First-principles data

* rubidium auride (RbAu) [Pm-3m, #221], platinum on the gold site (Pt_Au), doped with 25% platinum: PBEsol theoretical E_LUMO − E_HOMO 0.000 eV
* zinc-blende gallium antimonide [F-43m, #216], lead on the gallium site (Pb_Ga), 1 of 16 replaced: r2SCAN theoretical E_LUMO − E_HOMO 0.000 eV
* ordered Hf0.25Zr0.75SiS [I4mm, #107], chlorine on the sulfur site (Cl_S) (next to 5 Zr), 1 of 8 replaced: r2SCAN theoretical E_LUMO − E_HOMO 0.000 eV
* BiSbSeTe2, neutral antimony monovacancy (V_Sb) in a sheet, supercell size: 20 atoms: HSE06 theoretical E_LUMO − E_HOMO 0.000 eV
* diamond-cubic Ge [Fd-3m], P substituting for Ge, 1.85% P: PBEsol theoretical E_LUMO − E_HOMO 0.000 eV
* ordered In0.4Ga0.6As0.2Sb0.8 [Cm, #8], germanium on the indium site (Ge_In) (next to 2 As and 2 Sb), doped with 16.7% germanium: mBJ theoretical E_LUMO − E_HOMO 0.000 eV
* SiGe [Cm], Bi substituting for Ge (site 2 of 7), 1 in 21: PBE theoretical E_LUMO − E_HOMO 0.000 eV
* ordered GaP0.5As0.25Sb0.25 [R3m, #160], selenium on the arsenic site (Se_As), 1 of 4 replaced: PBE theoretical E_LUMO − E_HOMO 0.000 eV
* ordered Sn0.375Si0.125Ge0.5 [Cm, #8], neutral tin monovacancy (V_Sn) (site 3 of 3), supercell size: 32 atoms: r2SCAN theoretical E_LUMO − E_HOMO 0.000 eV
* GeSb2Se2SnTe3 [Cm, #8], lead on the antimony site (Pb_Sb) (next to 2 Se and 4 Te), doped with 25% lead: WC theoretical E_LUMO − E_HOMO 0.000 eV
* Cl2Li5N [R-3m, #166], silicon on the nitrogen site (Si_N), 1 of 4 replaced: PBE0 theoretical E_LUMO − E_HOMO 0.000 eV, highest spin magnetic moment among all atomic sites 0.227 μ_B
* Se2Sn3Te [Immm, #71], neutral antisite selenium on the tellurium sublattice (Se_Te), supercell size: 30 atoms: HSE03 theoretical E_LUMO − E_HOMO 0.130 eV
* Se8Sn3Ti [P-3m1, #164], neutral tin monovacancy (V_Sn) (site 2 of 2), supercell size: 36 atoms: PBE+D3(BJ) theoretical E_LUMO − E_HOMO 0.000 eV
* laitakarite (Bi4Se3) [R-3m, #166], lead on the bismuth site (Pb_Bi) (next to 6 Se), doped with 25% lead: rVV10 theoretical E_LUMO − E_HOMO 0.000 eV
* AsBr2RbSn2 [P-6m2, #187], tellurium on the bromine site (Te_Br), 1 of 8 replaced: HSE06 theoretical E_LUMO − E_HOMO 0.000 eV
* CdSb-type zinc monoantimonide, germanium on the antimony site (Ge_Sb), 1 of 16 replaced: PBEsol theoretical E_LUMO − E_HOMO 0.000 eV